TlHBr (space group Immm, #71) was studied in r2SCAN+rVV10, where its computed smallest direct gap equals 2.84 eV and its computed energy gap including spin-orbit interaction equals 2.51 eV.

Cr2Co3Ni3 (space group Pmmm, #47) was studied in r2SCAN, where its real part of the relative permittivity at 633 nm equals -5.4 and its ε″(633 nm) equals 49.

Within r2SCAN+rVV10, C22H30FeO4 (space group P-1, #2) is found to have a stiffness coefficient c11 of 20.6 GPa, a stiffness coefficient c12 of 7.7 GPa, a stiffness coefficient c13 of 4.3 GPa, a stiffness coefficient c22 of 20.0 GPa, a stiffness coefficient c23 of 8.6 GPa and a stiffness coefficient c33 of 23.2 GPa.

La2MnVO6 (space group P21/c) was studied in HSE06, where its computed band gap equals 1.71 eV.

Within HSE06, K3NaIr2O9 (space group P63/mmc, #194) is found to have a maximum absolute site-projected moment within Ir spheres of 0.62 Bohr magnetons and a maximum absolute site-projected moment within O spheres of 0.30 Bohr magnetons.

Within r2SCAN, BaMg6Ga4 (space group P-6m2) is found to have an unscreened Drude plasma energy of 3.64 eV, a minimum unscreened ħω_p over polarizations of 3.38 eV, a lowest plasmon frequency of 11.85 eV, a plasmonic quality factor −ε_1/ε_2 at 633 nm of 0.14, a solar energy absorption of an opaque layer of 34 % and a fraction of daylight transmitted by a 10-nm-thick film of 13 %.

Within r2SCAN+rVV10, Sc3Se4 (space group R-3m) is found to have a computed band gap of 0.00 eV.

Ca2Zn16Al (space group R3m) was studied in r2SCAN, where its unscreened Drude plasma energy equals 4.49 eV, its minimum unscreened ħω_p over polarizations equals 4.16 eV, its lowest plasmon frequency equals 12.01 eV, its plasmonic quality factor −ε_1/ε_2 at 633 nm equals 0.20, its solar energy absorption of an opaque layer equals 28 % and its fraction of daylight transmitted by a 10-nm-thick film equals 11 %.